Simulation summary

When N<sub>i</sub>-N<sub>i</sub> in baddeleyite-type HfO<sub>2</sub> (charge +1, spin 1/2, about C1 symmetry, nucleus: Hf with 7 O at 2.08 to 2.30 Å and 1 N at 2.39 Å, 3.27 Å from the atom with the most spin) is calculated with DD-PBE0 on HSE06 geometries (remark: this charge is never the stable one; the isotropic part lacks core polarization), the isotropic ¹⁷⁷Hf hyperfine coupling a is -5.94 MHz and the axial ¹⁷⁷Hf hyperfine coupling b (A∥ = a + 2b) is 1.47 MHz.